Computed values

r2SCAN+rVV10 gives one sodium atom on a suspended hexagonal BN single layer with a four-atom nanopore centred on a missing B site, its three neighbours also missing (saddle-point geometry for through-sheet diffusion) a normal distance to the central plane of the 2D layer of 0.00 Å, an atoms-in-molecules (AIM) charge on Na of 0.83 e, a Hirshfeld magnetic moment of Na of 0.05 μB, a total magnetization of 1 μB, a minimum Na–B distance of 2.35 Å and an E$_{def}$ of the sheet of 0.42 eV.
r2SCAN+rVV10 predicts that free-standing monolayer 1H-MoS$_2$ with a 21.8°, S-S-bonded 5-7 tilt boundary and one adsorbed Pb atom (saddle-point geometry for through-sheet diffusion) has a normal distance to the central plane of the 2D layer of 0.00 Å, an atoms-in-molecules (AIM) charge on Pb of 0.86 e, a minimum Pb–S distance of 2.59 Å, a minimum Pb–Mo distance of 2.68 Å and an E$_{def}$ of the sheet of 3.27 eV.
r2SCAN+rVV10 predicts that an isolated Ru atom on suspended defect-free single-layer 2H-MoS$_2$, strained 2% biaxially in tension (saddle-point geometry for through-sheet diffusion) has a normal distance to the central plane of the 2D layer of 0.68 Å, an atoms-in-molecules (AIM) charge on Ru of 0.31 e, a Hirshfeld magnetic moment of Ru of 0.04 μB, a total magnetization of 0 μB, a minimum Ru–S distance of 2.23 Å and a minimum Ru–Mo distance of 2.44 Å.
r2SCAN+rVV10 gives a single Ir atom on free-standing graphene with a V_C monovacancy, 2% biaxial tensile strain (relaxed adsorption geometry) (remark: this method missed its lab check) a normal distance to the central plane of the 2D layer of 1.13 Å.
r2SCAN+rVV10 predicts that one Co atom adsorbed on 2% biaxially tensile-strained free-standing monolayer h-BN with a single B vacancy (saddle-point geometry for through-sheet diffusion) has a normal distance to the central plane of the 2D layer of 0.00 Å, an atoms-in-molecules (AIM) charge on Co of 1.28 e, a Hirshfeld magnetic moment of Co of 2.79 μB, a total magnetization of 4 μB, a minimum Co–N distance of 1.74 Å and an E$_{def}$ of the sheet of 0.41 eV.
r2SCAN+rVV10 gives one Pt atom on free-standing pristine monolayer 1T-HfS2 (where it lands) (remark: this method missed its lab check) a normal distance to the central plane of the 2D layer of 1.93 Å.
r2SCAN+rVV10 gives one Bi atom on free-standing pristine monolayer 1H-WSe2 (at the transition state for passing through) a normal distance to the central plane of the 2D layer of 1.39 Å, an atoms-in-molecules (AIM) charge on Bi of 0.51 e, a Hirshfeld magnetic moment of Bi of 0.20 μB, a total magnetization of 1 μB, a minimum Bi–Se distance of 2.54 Å and a minimum Bi–W distance of 2.69 Å.
r2SCAN+rVV10 predicts that one Mg atom on free-standing graphene with a divacancy whose 4 rim atoms each carry one H (where it lands) (remark: this method missed its lab check) has a normal distance to the central plane of the 2D layer of 3.56 Å.
r2SCAN+rVV10 predicts that one Co atom on free-standing monolayer 1H-MoSe2 with two Se vacancies, one in each face and as close as they can be (where it lands) (remark: this method missed its lab check) has a normal distance to the central plane of the 2D layer of 1.87 Å.
rev-vdW-DF2 gives one Cu atom on free-standing monolayer 1H-TaS2 with one Ta vacancy (at the transition state for passing through) a normal distance to the central plane of the 2D layer of 1.20 Å, an atoms-in-molecules (AIM) charge on Cu of 0.43 e, a Hirshfeld magnetic moment of Cu of 0.00 μB, a total magnetization of 0 μB, a minimum Cu–S distance of 2.19 Å and a minimum Cu–Ta distance of 3.03 Å.
r2SCAN+rVV10 predicts that isolated Pt atom on substrate-free 1H-MoSe$_2$ single layer with two side-by-side through-thickness Se divacancies (relaxed adsorption geometry) (remark: this method missed its lab check) has a normal distance to the central plane of the 2D layer of 1.19 Å.
r2SCAN+rVV10 predicts that single W atom on free-standing ML 1T-PtS$_2$ with a top-bottom S vacancy pair at the shortest possible separation (at its most stable site) (remark: a lower state that displaces an atom of the sheet isn't counted) has a normal distance to the central plane of the 2D layer of 0.18 Å, an atoms-in-molecules (AIM) charge on W of 1.50 e, a Hirshfeld magnetic moment of W of 0.00 μB, a total magnetization of 0 μB, a minimum W–Pt distance of 2.31 Å and a minimum W–S distance of 2.32 Å.
r2SCAN+rVV10 gives single Hf atom on freestanding monolayer h-BN with one B vacancy (saddle-point geometry for through-sheet diffusion) a normal distance to the central plane of the 2D layer of 0.41 Å, an atoms-in-molecules (AIM) charge on Hf of 1.86 e, a Hirshfeld magnetic moment of Hf of 0.79 μB, a total magnetization of 1 μB, a minimum Hf–N distance of 1.94 Å and a minimum Hf–B distance of 2.69 Å.
r2SCAN+rVV10 predicts that a single Cr atom on free-standing graphene with a V_C monovacancy, 4% biaxial tensile strain (relaxed adsorption geometry) (remark: this method missed its lab check) has a normal distance to the central plane of the 2D layer of 0.97 Å.
rev-vdW-DF2 predicts that single Ca atom on freestanding 1H-phase TaS$_2$ monolayer with two S vacancies on opposite faces at nearest sites (saddle-point geometry for through-sheet diffusion) has a normal distance to the central plane of the 2D layer of 0.08 Å, an atoms-in-molecules (AIM) charge on Ca of 1.32 e, a Hirshfeld magnetic moment of Ca of 0.00 μB, a total magnetization of 0 μB, a minimum Ca–S distance of 2.66 Å and a minimum Ca–Ta distance of 3.11 Å.
r2SCAN+rVV10 predicts that single Mn atom on free-standing ML 1T-HfSe$_2$ with a top-bottom Se vacancy pair at the shortest possible separation (saddle-point geometry for through-sheet diffusion) (remark: the top is a crossing of two electronic states) has a normal distance to the central plane of the 2D layer of 0.03 Å, an atoms-in-molecules (AIM) charge on Mn of 0.37 e, a minimum Mn–Se distance of 2.54 Å, a minimum Mn–Hf distance of 2.82 Å and an E$_{def}$ of the sheet of 0.94 eV.
r2SCAN+rVV10 predicts that single Y atom on freestanding pristine monolayer 1T-HfSe$_2$ (relaxed adsorption geometry) (remark: this method missed its lab check) has a normal distance to the central plane of the 2D layer of 2.84 Å.
r2SCAN+rVV10 gives one Pd atom on free-standing monolayer 1H-WSe2 with a vacancy of one W and all its six Se neighbours (where it lands) (remark: this method missed its lab check) a normal distance to the central plane of the 2D layer of 0.50 Å.
r2SCAN+rVV10 gives one He atom on free-standing monolayer 1H-MoS2 with one Mo vacancy (physisorbed) a d$_⊥$ from the sheet midplane of 4.71 Å, an in-plane distance from the defect centre of 0.01 Å, a partial charge on He (Bader) of 0.00 e, a d$_{min}$(guest He–sheet S) of 3.67 Å, a maximal single-atom displacement in the host sheet of 0.00 Å and a total spin moment M$_s$ of 0.00 μB.
r2SCAN+rVV10 gives one Rh atom on suspended single-layer 1H-MoS$_2$ containing one Mo vacancy (at its most stable site) a normal distance to the central plane of the 2D layer of 0.24 Å, an atoms-in-molecules (AIM) charge on Rh of 0.39 e, a Hirshfeld magnetic moment of Rh of 0.12 μB, a total magnetization of 1 μB, a minimum Rh–S distance of 2.28 Å and a minimum Rh–Mo distance of 2.85 Å.
r2SCAN+rVV10 predicts that single Cu atom on suspended graphene with one C vacancy and N substituted at all 3 rim sites (saddle-point geometry for through-sheet diffusion) has a normal distance to the central plane of the 2D layer of 0.02 Å, an atoms-in-molecules (AIM) charge on Cu of 0.76 e, a Hirshfeld magnetic moment of Cu of 0.00 μB, a total magnetization of 0 μB, a minimum Cu–N distance of 1.72 Å and an E$_{def}$ of the sheet of 1.42 eV.
r2SCAN+rVV10 gives one Ti atom on free-standing monolayer h-BN with a single B vacancy (at the transition state for passing through) a normal distance to the central plane of the 2D layer of 0.35 Å, an atoms-in-molecules (AIM) charge on Ti of 1.68 e, a Hirshfeld magnetic moment of Ti of 0.87 μB, a total magnetization of 1 μB, a minimum Ti–N distance of 1.83 Å and an E$_{def}$ of the sheet of 1.18 eV.
r2SCAN+rVV10 predicts that Al single atom on free-standing 1H-phase MoS$_2$ monolayer with one Re dopant occupying one Mo site (relaxed adsorption geometry) (remark: this method missed its lab check) has a normal distance to the central plane of the 2D layer of 3.26 Å.
r2SCAN+rVV10 predicts that an isolated W atom on suspended defect-free single-layer 2H-WSe$_2$, strained 4% biaxially in tension (at its most stable site) has a normal distance to the central plane of the 2D layer of 0.00 Å, an atoms-in-molecules (AIM) charge on W of 0.97 e, a Hirshfeld magnetic moment of W of 0.00 μB, a total magnetization of 0 μB, a minimum W–Se distance of 2.53 Å and a d$_{min}$(W-W) of 2.61 Å.